Calculated properties

According to LAK on r²SCAN geometries, the metal atom (of those within 4 Å) whose 1s level changes most at an O vacancy (charge +2) in amorphous phase of In-Ga-Zn-O with 2:1:1 cation stoichiometry (remark: such values missed their lab check, which had only other elements; a learned potential made the glass; some sites include a lasting rearrangement of the glass) has a ¹¹⁵In C_Q magnitude (mean of 17 In sites) of 280 MHz, a lowest absolute value of C_Q(¹¹⁵In) across 17 sites occupied by indium of 162 MHz, a ¹¹⁵In nuclear quadrupole coupling constant C_Q (absolute value, maximum over 17 indium sites) of 460 MHz, a site-to-site variation in the absolute ¹¹⁵In quadrupole coupling constant C_Q (1σ, 17 indium sites) of 97 MHz and a mean magnitude of the ¹¹⁵In quadrupolar coupling constant C_Q over the 9 sites coordinated by 5 O of 262 MHz. At the DFT-r2SCAN level, a metal with a share of the trapped electrons at an O vacancy holding one H (charge -1; with two electrons trapped on metals) in amorphous indium gallium oxide with an atomic In:Ga ratio of 1:2 (remark: such values missed their lab check, which had only other elements; a learned potential made the glass; some sites may ionize in a larger cell; some sites aren't minima in HSE06; some sites include a lasting rearrangement of the glass; most sites are probably less stable than at charge +1) shows a ¹¹⁵In C_Q magnitude (mean of 28 In sites) of 296 MHz, a lowest absolute value of C_Q(¹¹⁵In) across 28 sites occupied by indium of 125 MHz, a ¹¹⁵In nuclear quadrupole coupling constant C_Q (absolute value, maximum over 28 indium sites) of 489 MHz, a site-to-site variation in the absolute ¹¹⁵In quadrupole coupling constant C_Q (1σ, 28 indium sites) of 97 MHz, a mean magnitude of the ¹¹⁵In quadrupolar coupling constant C_Q over the 5 sites coordinated by 3 O of 398 MHz and a mean magnitude of the ¹¹⁵In quadrupolar coupling constant C_Q over the 13 sites coordinated by 4 O of 279 MHz. At the LAK on r²SCAN geometries level, the nearest metal to an H on metal at an O vacancy holding one H (charge -1; with two electrons trapped on metals) in amorphous phase of In-Ga-Zn-O with 2:1:2 cation stoichiometry (remark: such values missed their lab check, which had only other elements; a learned potential made the glass; most sites may ionize in a larger cell; some sites aren't minima in HSE06; some sites include a lasting rearrangement of the glass; most sites are probably less stable than at charge +1) shows a ¹¹⁵In C_Q magnitude (mean of 10 In sites) of 272 MHz, a lowest absolute value of C_Q(¹¹⁵In) across 10 sites occupied by indium of 156 MHz, a ¹¹⁵In nuclear quadrupole coupling constant C_Q (absolute value, maximum over 10 indium sites) of 495 MHz, a site-to-site variation in the absolute ¹¹⁵In quadrupole coupling constant C_Q (1σ, 10 indium sites) of 109 MHz, a mean absolute value of C_Q(In-115) over the 3 sites bonded to 4 O plus 1 H of 315 MHz and a mean absolute value of C_Q(In-115) over the 7 sites bonded to 5 O plus 1 H of 254 MHz. According to DFT-r2SCAN, a metal with a share of the trapped electrons at interstitial H (charge -1; with two electrons trapped on metals) in amorphous InGaZnO4 (cooled at 3 K/ps) (remark: such values missed their lab check, which had only other elements; a learned potential made the glass; most sites may ionize in a larger cell; some sites aren't minima in HSE06; most sites include a lasting rearrangement of the glass; most sites are probably less stable than at charge +1) has a ¹¹⁵In C_Q magnitude (mean of 33 In sites) of 296 MHz, a lowest absolute value of C_Q(¹¹⁵In) across 33 sites occupied by indium of 111 MHz, a ¹¹⁵In nuclear quadrupole coupling constant C_Q (absolute value, maximum over 33 indium sites) of 496 MHz, a site-to-site variation in the absolute ¹¹⁵In quadrupole coupling constant C_Q (1σ, 33 indium sites) of 94 MHz, a mean magnitude of the ¹¹⁵In quadrupolar coupling constant C_Q over the 8 sites coordinated by 3 O of 302 MHz and a mean magnitude of the ¹¹⁵In quadrupolar coupling constant C_Q over the 18 sites coordinated by 4 O of 324 MHz. According to DFT-r2SCAN, a metal with a share of the trapped electrons at an O vacancy holding one H (charge -1; with two electrons trapped on metals) in amorphous phase of In-Ga-Zn-O with 3:2:1 cation stoichiometry (remark: such values missed their lab check, which had only other elements; a learned potential made the glass; most sites may ionize in a larger cell; some sites include a lasting rearrangement of the glass; most sites are probably less stable than at charge +1) has a mean absolute value of C_Q(In-115) over the 3 sites bonded to 4 O plus 1 H of 286 MHz and a mean magnitude of the ¹¹⁵In quadrupolar coupling constant C_Q over the 10 sites coordinated by 5 O of 173 MHz. According to DFT-r2SCAN, a metal with a share of the trapped electrons at interstitial H (charge -1; with two electrons trapped on metals) in amorphous phase of In-Ga-Zn-O with 1:4:1 cation stoichiometry (remark: such values missed their lab check, which had only other elements; a learned potential made the glass; some sites may ionize in a larger cell; some sites aren't minima in HSE06; most sites include a lasting rearrangement of the glass; most sites are probably less stable than at charge +1) has a ¹¹⁵In C_Q magnitude (mean of 33 In sites) of 304 MHz, a lowest absolute value of C_Q(¹¹⁵In) across 33 sites occupied by indium of 134 MHz, a ¹¹⁵In nuclear quadrupole coupling constant C_Q (absolute value, maximum over 33 indium sites) of 496 MHz, a site-to-site variation in the absolute ¹¹⁵In quadrupole coupling constant C_Q (1σ, 33 indium sites) of 82 MHz, a mean magnitude of the ¹¹⁵In quadrupolar coupling constant C_Q over the 9 sites coordinated by 3 O of 356 MHz and a mean magnitude of the ¹¹⁵In quadrupolar coupling constant C_Q over the 16 sites coordinated by 4 O of 301 MHz. At the HSE06 on r²SCAN geometries level, a metal with a share of the trapped electrons at interstitial H (charge -1; with two electrons trapped on metals) in amorphous phase of In-Ga-Zn-O with 1:3:6 cation stoichiometry (remark: such values missed their lab check, which had only other elements; a learned potential made the glass; some sites may ionize in a larger cell; most sites include a lasting rearrangement of the glass; most sites are probably less stable than at charge +1) shows a ¹¹⁵In C_Q magnitude (mean of 17 In sites) of 318 MHz, a lowest absolute value of C_Q(¹¹⁵In) across 17 sites occupied by indium of 84 MHz, a ¹¹⁵In nuclear quadrupole coupling constant C_Q (absolute value, maximum over 17 indium sites) of 460 MHz, a site-to-site variation in the absolute ¹¹⁵In quadrupole coupling constant C_Q (1σ, 17 indium sites) of 100 MHz, a mean magnitude of the ¹¹⁵In quadrupolar coupling constant C_Q over the 6 sites coordinated by 3 O of 373 MHz and a mean magnitude of the ¹¹⁵In quadrupolar coupling constant C_Q over the 10 sites coordinated by 4 O of 308 MHz. According to DFT-r2SCAN, a metal with a share of the trapped electrons at an O vacancy holding one H (charge -1; with two electrons trapped on metals) in amorphous phase of In-Ga-Zn-O with 2:1:3 cation stoichiometry (remark: such values missed their lab check, which had only other elements; a learned potential made the glass; most sites may ionize in a larger cell; some sites aren't minima in HSE06; some sites include a lasting rearrangement of the glass; most sites are probably less stable than at charge +1) has a mean magnitude of the ¹¹⁵In quadrupolar coupling constant C_Q over the 4 sites coordinated by 5 O of 285 MHz.